DFT results

An O atom (bonded to H and C, and to Ti of the surface; donating an H bond to O) of intact adsorbed hexafluoroacetylacetone (enol) on clean TiN(100) surface (coverage 0.86 per nm²) was studied in RPBE ΔSCF on r²SCAN+rVV10 geometries (remark: its lab check passed, but had no case like this; at best metastable, as a reacted form is lower), where its core-level O 1s binding energy (from the Fermi level, calibrated to one measured line) equals 533.35 eV. Within DFT (LDA), Nb:ZrO2, monoclinic P21/c, with Nb on 12.5% and compensating vacancies on 3.12% of the cation sites (stress-free, one quasi-random Zr27Nb4O64 cell) (remark: not checked against measurements) is found to have an energy relative to the polar Pca21 phase of -47.1 meV per formula unit. (cyclopentadienyl)trimethoxohafnium adsorbed on a full inhibitor layer of aniline (bound by aniline → C6H6N* + ½ H2; 2.0 per nm²) on clean tungsten (110) surface (1.48 nm² cell, gas at 10 Pa) was studied in transition-state theory on r²SCAN+rVV10 (remark: not checked against measurements; with estimated vibrations), where its log10 of the equilibrium fractional coverage by the intact molecule, ignoring reactions (250 °C) equals -4.5. Within HSE06 on r²SCAN geometries, Te_N at the (0001) I1 stacking fault in gallium(III) nitride (space group P63mc, #186) (charge +1) (remark: not checked against measurements) is found to have a segregation energy (on the site nearest the fault plane, negative if bound, from the side of the polar fault on which the guest's energy is lower) of -0.015 eV and a segregation energy (on the lowest site near the fault, negative if bound, from the side of the polar fault on which the guest's energy is lower) of -0.058 eV. the Langmuir-Hinshelwood step hfac* + HCOOH* → Hhfac* + HCOO* on Cu(111) (Hhfac: hexafluoroacetylacetone (enol), hfac: hexafluoroacetylacetonate) was studied in harmonic transition-state theory on rev-vdW-DF2 (remark: this method missed its lab check on barriers), where its log10 of the forward rate constant in s⁻¹ (200 °C, per site at unit coverages) equals 11.9, its log10 of the forward rate constant in s⁻¹ (300 °C, per site at unit coverages) equals 11.7, its log10 of the forward rate constant in s⁻¹ (400 °C, per site at unit coverages) equals 11.6 and its log10 of the backward rate constant in s⁻¹ (300 °C, per site at unit coverages) equals 10.4. Within transition-state theory on HSE06-D3(BJ)//r²SCAN+rVV10, the reaction MoO2Cl2 → MoO2Cl2* (in which the surface's O-Si bond parts) at a full inhibitor layer of (dimethylamino)trimethylsilane (bound by SiMe3(NMe2) → SiC3H9* + C2H6N*; 0.7 per nm²) on dried a-SiO2 with strained, exposed Si sites and 1.4 free OH/nm² (1.45 nm² cell, gas at 10 Pa) (remark: not checked against measurements; an unconfirmed saddle; one patch of a glass that a learned potential made; the product can fall back, so it assumes a further step that takes 1 s; the slab has a lower form; with estimated vibrations) is found to have a log10 of the net rate per site in s⁻¹, ignoring competing reactions (250 °C) of -0.5, a log10 of the net rate per site in s⁻¹, ignoring competing reactions (400 °C) of -1.4 and a log10 of the net rate per site in s⁻¹, ignoring competing reactions (550 °C) of -3.5. the reaction RuO3F(g) + e⁻ → RuO2F⁺(g) + O⁻(g) + e⁻ was studied in PBE0-D3(BJ)//ωB97X-D3(BJ) (remark: not checked against measurements; the double hybrid and the other functionals disagree; a ground state's spin is unsure), where its thermochemical threshold energy at 0 K equals 12.63 eV. Within PBE0-D3(BJ), the gas-phase reaction Sr(iPr-amd)2 → Sr(iPr-amd) + iPr-amd (iPr-amd: N,N'-diisopropylacetamidinato) (remark: not checked against measurements) is found to have a bond dissociation enthalpy at 298 K of 386.3 kJ/mol and a reaction entropy at 298 K and 1 bar of 206 J/(mol K). the silylation channel of the gas-phase MoO2Cl2 + SiHCl3 reaction leading to MoO2(SiCl3)Cl + HCl was studied in transition-state theory with Eckart tunneling on CCSD(T)//ωB97X-D3(BJ) (remark: not checked against measurements; its basis overbinds saddles with such heavy atoms, so the barrier is probably too low), where its log10 of the rate constant in cm³ molecule⁻¹ s⁻¹ (100 °C, high-pressure limit) equals -38.9, its log10 of the rate constant in cm³ molecule⁻¹ s⁻¹ (200 °C, high-pressure limit) equals -33.8, its log10 of the rate constant in cm³ molecule⁻¹ s⁻¹ (300 °C, high-pressure limit) equals -30.4 and its log10 of the rate constant in cm³ molecule⁻¹ s⁻¹ (400 °C, high-pressure limit) equals -27.9. the reaction HCl* → Cl* + H* on Si-terminated CoSi2(111) precovered with 5.4 SiCl per nm² (1.12 nm² cell) was studied in rev-vdW-DF2, where its Cl-H distance in the transition state (breaking bond) equals 1.52 Å, its magnitude of the transition state's imaginary frequency (rigid slab) equals 603 cm-1, its net Bader charge on the adsorbate in the transition state equals -0.26 e and its zero-point correction to the forward barrier equals -0.10 eV. polar orthorhombic (Pca21) HfO2 with Sn on 6.25% of the cation sites (stress-free, one quasi-random Hf30Sn2O64 cell, uniform polarization reversal with the polar and spacer layers swapping roles) was studied in DFT-PBEsol (remark: the same calculation in r2SCAN+rVV10 missed its lab check; real films switch at far lower fields), where its intrinsic coercive field from the path's steepest slope (forward) equals 13.3 MV/cm and its intrinsic coercive field from the path's steepest slope (backward) equals 13.3 MV/cm. Within DD-r²SCAN + one-dimensional multiphonon theory with HSE06 coupling, a vacancy of O in InGaZnO4 (space group P2/m) (with its cations ordered, on the O site with 1 Ga + 3 In neighbours at a mean 2.15 Å, net spin 0 μB at charge +2 and 1 μB at charge +1, in a metastable form at charge +1) (remark: one charge is never the lowest (negative U); from an extrapolated curve; near or past the s-wave limit, so it only shows fast capture; such values missed their lab check badly, and real capture can be far faster) is found to have a direct multiphonon capture cross-section at 300 K (electron capture at charge +2) of 6.7e-12 cm².